Relaxed structures from a DFT study of the step MoO2Cl2 → MoO2Cl* + Cl* on bare InP(110)

They can include metastable forms, forms that only their symmetry keeps from distorting, and reference structures, such as a clean host or a free molecule. Many lattices were held, and may come from another functional. Learned potentials proposed many of the starting structures, and made any amorphous part.

A slab (2 Cl, 30 In, 1 Mo, 2 O and 30 P atoms), relaxed in r2SCAN+rVV10 with the first 24 atoms held:
65
Lattice="12.4857 0 0 0 11.7716 0 0 0 22" pbc="T T F"
P 2.082 1.655 4.75
P 6.243 1.657 4.751
P 10.404 1.655 4.75
P 2.081 7.543 4.752
P 6.243 7.545 4.751
P 10.405 7.543 4.752
In 0 0.414 5.4
In 4.163 0.413 5.401
In 8.323 0.413 5.401
In 0 6.3 5.401
In 4.162 6.301 5.401
In 8.323 6.301 5.401
In 2.083 2.927 6.98
In 6.243 2.928 6.981
In 10.403 2.927 6.98
In 2.08 8.813 6.984
In 6.243 8.815 6.982
In 10.406 8.813 6.984
P 0 4.403 7.058
P 4.162 4.407 7.061
P 8.323 4.407 7.061
P 0 10.293 7.063
P 4.161 10.292 7.063
P 8.325 10.292 7.063
In 4.169 0.061 9.119
In 12.467 0.066 9.117
In 12.455 5.864 9.15
P 2.088 7.315 9.09
P 6.256 7.372 9.134
P 10.389 7.369 9.145
In 8.316 0.011 9.151
P 2.076 1.544 9.16
P 6.255 1.537 9.154
P 10.384 1.541 9.157
In 8.317 5.845 9.176
In 4.205 5.851 9.177
In 2.093 8.957 11.007
P 12.459 10.318 11.147
P 4.197 10.325 11.163
P 8.296 10.278 11.216
P 0.026 4.382 11.252
P 4.176 4.422 11.27
P 8.325 4.38 11.29
In 6.218 8.771 11.292
In 10.391 8.838 11.26
In 2.136 2.882 11.391
In 6.223 2.873 11.381
In 10.415 2.875 11.384
In 8.311 0.37 12.928
In 8.302 6.312 12.915
In 12.27 6.272 12.859
In 0.047 0.248 13.032
In 4.111 0.257 13.054
P 2.1 7.437 13.184
In 4.407 5.973 13.274
P 2.07 1.625 13.583
P 6.216 1.567 13.587
P 10.426 1.553 13.573
P 6.274 7.618 13.571
P 10.354 7.636 13.566
O 0.64 10.147 14.422
O 3.435 10.154 14.416
Mo 2.042 9.197 14.74
Cl 3.771 4.768 15.221
Cl 2.051 8.341 16.805

A slab (2 Cl, 30 In, 1 Mo, 2 O and 30 P atoms), relaxed in rev-vdW-DF2 with the first 24 atoms held:
65
Lattice="12.4857 0 0 0 11.7716 0 0 0 22" pbc="T T F"
P 2.082 1.655 4.75
P 6.243 1.657 4.751
P 10.404 1.655 4.75
P 2.081 7.543 4.752
P 6.243 7.545 4.751
P 10.405 7.543 4.752
In 0 0.414 5.4
In 4.163 0.413 5.401
In 8.323 0.413 5.401
In 0 6.3 5.401
In 4.162 6.301 5.401
In 8.323 6.301 5.401
In 2.083 2.927 6.98
In 6.243 2.928 6.981
In 10.403 2.927 6.98
In 2.08 8.813 6.984
In 6.243 8.815 6.982
In 10.406 8.813 6.984
P 0 4.403 7.058
P 4.162 4.407 7.061
P 8.323 4.407 7.061
P 0 10.293 7.063
P 4.161 10.292 7.063
P 8.325 10.292 7.063
In 4.177 0.049 9.15
In 12.474 0.059 9.147
P 2.086 7.32 9.11
In 8.322 0.006 9.177
P 6.26 1.543 9.178
P 10.388 1.549 9.185
P 2.083 1.551 9.188
In 8.312 5.845 9.199
In 4.206 5.85 9.199
In 12.453 5.859 9.175
P 6.254 7.388 9.163
P 10.386 7.376 9.167
In 2.093 8.951 11.056
P 4.2 10.337 11.228
P 12.452 10.321 11.2
P 0.021 4.377 11.289
P 4.179 4.426 11.311
P 8.32 4.384 11.328
In 10.386 8.819 11.314
P 8.295 10.285 11.269
In 2.135 2.872 11.449
In 6.225 2.86 11.429
In 10.406 2.864 11.444
In 6.221 8.759 11.355
In 12.251 6.258 12.934
In 8.31 0.369 13.018
In 8.285 6.301 12.997
In 0.04 0.255 13.103
In 4.11 0.275 13.144
P 2.1 7.427 13.246
In 4.415 5.967 13.343
P 6.22 1.605 13.689
P 10.424 1.584 13.679
P 2.059 1.657 13.687
P 6.265 7.645 13.675
P 10.34 7.653 13.66
O 0.618 10.114 14.506
O 3.44 10.13 14.514
Mo 2.035 9.166 14.831
Cl 3.781 4.699 15.277
Cl 2.031 8.255 16.884

A slab (2 Cl, 30 In, 1 Mo, 2 O and 30 P atoms), relaxed in PBEsol with the first 24 atoms held:
65
Lattice="12.4857 0 0 0 11.7716 0 0 0 22" pbc="T T F"
P 2.082 1.655 4.75
P 6.243 1.657 4.751
P 10.404 1.655 4.75
P 2.081 7.543 4.752
P 6.243 7.545 4.751
P 10.405 7.543 4.752
In 0 0.414 5.4
In 4.163 0.413 5.401
In 8.323 0.413 5.401
In 0 6.3 5.401
In 4.162 6.301 5.401
In 8.323 6.301 5.401
In 2.083 2.927 6.98
In 6.243 2.928 6.981
In 10.403 2.927 6.98
In 2.08 8.813 6.984
In 6.243 8.815 6.982
In 10.406 8.813 6.984
P 0 4.403 7.058
P 4.162 4.407 7.061
P 8.323 4.407 7.061
P 0 10.293 7.063
P 4.161 10.292 7.063
P 8.325 10.292 7.063
In 8.31 0.02 9.143
In 4.165 0.063 9.114
In 12.465 0.068 9.109
P 6.249 1.539 9.148
P 10.382 1.541 9.148
In 12.458 5.874 9.138
P 2.087 7.323 9.087
P 6.259 7.378 9.126
P 10.389 7.371 9.133
P 2.073 1.543 9.151
In 4.205 5.866 9.162
In 8.318 5.852 9.163
In 2.086 8.964 11.007
P 12.451 10.321 11.137
P 0.025 4.382 11.226
P 4.171 4.427 11.246
In 10.382 8.839 11.239
P 4.196 10.326 11.155
P 8.293 10.286 11.202
P 8.32 4.376 11.264
In 6.221 8.777 11.276
In 2.134 2.888 11.369
In 6.215 2.881 11.367
In 10.413 2.884 11.362
In 12.26 6.291 12.809
In 8.319 0.397 12.889
In 8.295 6.321 12.861
In 0.047 0.273 12.998
In 4.111 0.276 13.026
In 4.4 5.993 13.236
P 2.091 7.443 13.175
P 6.276 7.624 13.547
P 10.34 7.639 13.535
P 2.072 1.644 13.569
P 6.22 1.58 13.57
P 10.43 1.576 13.554
O 0.627 10.162 14.392
O 3.426 10.169 14.393
Mo 2.03 9.213 14.719
Cl 3.778 4.779 15.18
Cl 2.03 8.37 16.783
